First-principles data

When the TiHfGeSi3 (100) surface (space group C2) (6.5 Å thick) is calculated with r²SCAN, the average DOS within approximately ±0.2 eV of the Fermi level is 0.501 states/eV per atom.

We ran LDA on the CuAu (100) surface (space group Pmmn) (4.2 Å thick) and found that its average DOS within approximately ±0.2 eV of the Fermi level is 0.343 states/eV per atom.

We ran GGA-PBEsol on the MoTi2Si6 (001) surface (space group C222) (19.4 Å thick) and found that its average DOS within approximately ±0.2 eV of the Fermi level is 0.515 states/eV per atom.

When a (100) film of TiIrO4 (about 10 Å thick ({110} on the underlying tetragonal axes), with S for the outermost O) is calculated with GGA-PBEsol, the average DOS within approximately ±0.2 eV of the Fermi level is 0.593 states/eV per atom.

When the NbZrHfN3 (010) surface (space group Imm2) (6.7 Å thick) is calculated with LDA, the average DOS within approximately ±0.2 eV of the Fermi level is 0.322 states/eV per atom.

We ran optB88-vdW on the tungsten diphosphide (100) surface (space group C2/m) (7.4 Å thick) and found that its average DOS within approximately ±0.2 eV of the Fermi level is 0.554 states/eV per atom.

We ran GGA-PBEsol on the D022 tantalum trialuminide (100) surface (9.7 Å thick) and found that its average DOS within approximately ±0.2 eV of the Fermi level is 0.445 states/eV per atom.

We ran optB88-vdW on a 2D form of zirconium monochloride (space group R-3m) (number of layers: 3) (remark: doubtful) and found that its average DOS within approximately ±0.2 eV of the Fermi level is 0.233 states/eV per atom.

When a thin (11-20)-oriented layer of SnHf (about 8 Å thick, with beryllium in place of the outermost hafnium) is calculated with GGA-PBEsol, the average DOS within approximately ±0.2 eV of the Fermi level is 0.722 states/eV per atom.

When B2 CoFe is calculated with GGA-PBEsol, the average DOS within approximately ±0.2 eV of the Fermi level is 0.760 states/eV per atom, the Fermi velocity averaged over the Fermi surface is 3.703 10⁵ m/s, the spin polarisation near the Fermi level is -59.31 % and the maximum spin magnetic moment on a single atom is 2.714 μB. Measurements on it find an ordered moment of 3.05 μB (ordered CsCl type, for Fe, approximate).

We ran GGA-PBEsol on a thin (10-11)-oriented layer of magnesium (about 11 Å thick, with cadmium in place of the outermost magnesium) and found that its average DOS within approximately ±0.2 eV of the Fermi level is 0.439 states/eV per atom.

When the SnNi3 (100) surface (space group Pmmn) (4.2 Å thick) is calculated with LDA, the average DOS within approximately ±0.2 eV of the Fermi level is 1.436 states/eV per atom.

We ran r²SCAN on the cobalt (111) surface (space group Fm-3m) (12.2 Å thick) and found that its average DOS within approximately ±0.2 eV of the Fermi level is 0.682 states/eV per atom, its spin polarisation near the Fermi level is -61.97 % and its maximum spin magnetic moment on a single atom is 1.967 μB.

When ZrSnSe4 (space group P2/m) is calculated with PBE+D3(BJ), the average DOS within approximately ±0.2 eV of the Fermi level is 0.231 states/eV per atom.

When AlInPSb (space group R3m) is calculated with GGA-PBE, the average DOS within approximately ±0.2 eV of the Fermi level is 0.076 states/eV per atom.

We ran GGA-PBE on a thin (111)-oriented layer of Cu3Al (about 8 Å thick, with iron in place of the outermost aluminum) (remark: doubtful) and found that its average DOS within approximately ±0.2 eV of the Fermi level is 0.804 states/eV per atom.

We ran LDA on the (110) surface of rock-salt ZrN (space group Fm-3m) (4.8 Å film) and found that its average DOS within approximately ±0.2 eV of the Fermi level is 0.578 states/eV per atom.

We ran GGA-PBEsol on the Zr5CN4 (100) surface (space group C2/m) (14.0 Å thick) and found that its average DOS within approximately ±0.2 eV of the Fermi level is 0.322 states/eV per atom.

We ran GGA-PBE on the (11-20) surface of VWCN (space group R3m) (9.1 Å film) and found that its average DOS within approximately ±0.2 eV of the Fermi level is 0.614 states/eV per atom.

When the TiHfSi4 (010) surface (space group Amm2) (5.4 Å thick) is calculated with r²SCAN (remark: doubtful), the average DOS within approximately ±0.2 eV of the Fermi level is 0.771 states/eV per atom.

We ran GGA-PBEsol on the (11-20) surface of MnFe3 (space group P-6m2) (4.9 Å film) (remark: doubtful) and found that its average DOS within approximately ±0.2 eV of the Fermi level is 1.887 states/eV per atom.

We ran GGA-PBEsol on Al6Cu2NiCo (space group P3m1) and found that its average DOS within approximately ±0.2 eV of the Fermi level is 0.227 states/eV per atom, its G_VRH is 88.42 GPa, its VRH-averaged elastic modulus E is 216.7 GPa, its second-order elastic constant C11 is 244.9 GPa, its second-order elastic constant C12 is 87.62 GPa and its second-order elastic constant C13 is 55.80 GPa.

When the tellurium (100) surface (space group Cmmm) (9.0 Å thick) is calculated with r²SCAN (remark: doubtful), the average DOS within approximately ±0.2 eV of the Fermi level is 0.642 states/eV per atom.

We ran PW91 on the (110) surface of B2 NiAl (space group Pm-3m) (12.3 Å film) and found that its average DOS within approximately ±0.2 eV of the Fermi level is 0.489 states/eV per atom.

We ran GGA-PBEsol on the 1H-AlCaSi (11-20) surface (space group P-6m2) (4.2 Å thick) and found that its average DOS within approximately ±0.2 eV of the Fermi level is 1.051 states/eV per atom.

We ran GGA-PBEsol on the C54 titanium digermanide (100) surface (6.2 Å thick) and found that its average DOS within approximately ±0.2 eV of the Fermi level is 0.860 states/eV per atom.

When the SnInAg (010) surface (space group Cm) (10.6 Å thick) is calculated with GGA-PBEsol (remark: doubtful), the average DOS within approximately ±0.2 eV of the Fermi level is 0.376 states/eV per atom.

When a 2D form of Nb2NiS5 (space group Cmcm) (number of layers: 2) is calculated with GGA-PBEsol (remark: doubtful), the average DOS within approximately ±0.2 eV of the Fermi level is 0.205 states/eV per atom.

When the WGeSi (110) surface (space group I4mm) (4.6 Å thick) is calculated with GGA-PBE, the average DOS within approximately ±0.2 eV of the Fermi level is 0.920 states/eV per atom.

We ran LDA on the (010) surface of HfPtSi2 (space group Pmc21) (20.4 Å film) and found that its average DOS within approximately ±0.2 eV of the Fermi level is 0.565 states/eV per atom.

We ran GGA-PBEsol on a thin (100)-oriented layer of indium antimonide (about 14 Å thick, with phosphorus in place of the outermost antimony) and found that its average DOS within approximately ±0.2 eV of the Fermi level is 0.495 states/eV per atom.

We ran r²SCAN on the (100) surface of AgCuAl (space group I4mm) (4.7 Å film) (remark: doubtful) and found that its average DOS within approximately ±0.2 eV of the Fermi level is 0.326 states/eV per atom.